Computed values

ZrIr(010) surface (Cmcm, #63); r2SCAN; surface energy per unit area: 1.80 J m-2
La4N3F(010) surface (Cmmm, #65); r2SCAN; surface energy per unit area: 0.75 J m-2